DFT (PBEsol) gives interstitial Ca diffusion in orthorhombic HfO$_{2}$ in Pca2$_{1}$ (path: the lowest for long-range travel along one line, charge +2) (remark: depends on the cell's size; a rival form or path lies close; not checked against measurements) a minimum eigenvalue of ΔP$_{ij}$ = P$_{ij}$(saddle) − ⟨P$_{ij}$(ground state)⟩, averaged over orientations, P being the elastic dipole tensor (positive for expansion) of -10.9 eV, a second-largest eigenvalue of the migration dipole tensor P$_{sad}$ − ⟨P$_{gs}$⟩, ground state averaged over its orientations, positive sign for dilation of 3.5 eV and a largest principal value of the saddle-point elastic dipole tensor relative to the orientationally averaged ground-state dipole tensor (positive for lattice expansion) of 25.0 eV.
r2SCAN meta-GGA gives interstitial Mn diffusion in 3C-SiC (path: the lowest for long-range travel, charge +2) (remark: not checked against measurements) a minimum eigenvalue of ΔP$_{ij}$ = P$_{ij}$(saddle) − ⟨P$_{ij}$(ground state)⟩, averaged over orientations, P being the elastic dipole tensor (positive for expansion) of -6.7 eV, a second-largest eigenvalue of the migration dipole tensor P$_{sad}$ − ⟨P$_{gs}$⟩, ground state averaged over its orientations, positive sign for dilation of 9.8 eV and a largest principal value of the saddle-point elastic dipole tensor relative to the orientationally averaged ground-state dipole tensor (positive for lattice expansion) of 9.8 eV.